At the rev-vdW-DF2 level, SrZrAs2 (R-3m) shows a DOS near E$_F$ (about ±0.2 eV) of 0.171 states/eV per atom and an average electron speed at the Fermi level of 5.876 10⁵ m/s.